Task: estimate the BEEF-vdW result for TaWIr6 in P-6m2.
Answer: ΔEf -0.5 eV per atom

Task: estimate the GGA-PBEsol result for rhombohedral CdSn3S3Se in R3m (keeping the CdPb3S3Se lattice) (remark: doubtful: the gap is so narrow that the bands may be crossed or inverted).
Answer: calculated band gap Eg 0.1 eV

Q: What does GGA-PBEsol give for FrNa2Ag3Sb2 in R-3m?
A: The electron effective mass m* is 0.10 m_0.

Q: What does GGA-PBEsol give for trigonal Al6N2P3As in P3m1?
A: The calculated band gap Eg is 0.0 eV.

Task: estimate the PET-OMat-S+D3(BJ) (machine-learned potential) result for orthorhombic Cu2ZnSnS4 in Pmc21.
Answer: energy per atom referenced to the Pmn21 atomic arrangement 35.14 meV atom⁻¹

Q: What does r2SCAN+rVV10 give for rhombohedral Sc2NiVO6 in R3?
A: The net magnetic moment μ is 0.3 μ_B/atom.

Task: estimate the PET-OMat-S (machine-learned potential) result for tetragonal Sc8Ru2ZnCd in I4/mmm.
Answer: modulus of rigidity (Hill average) 31.69 GPa, Young's modulus E in the Hill approximation 82.53 GPa, second-order elastic constant C11 113.7 GPa, second-order elastic constant C12 53.06 GPa, second-order elastic constant C13 57.06 GPa and second-order elastic constant C33 75.79 GPa

Task: estimate the r²SCAN result for Zr3C4 in Immm.
Answer: volumetric mass density 6.155 g/cm³, avg. NN distance rNN 2.047 Å, lattice parameter a 3.192 Å, b-axis lattice constant 3.375 Å, unit-cell parameter c 16.11 Å and C-site bond distance averaged over the first neighbor shell 2.173 Å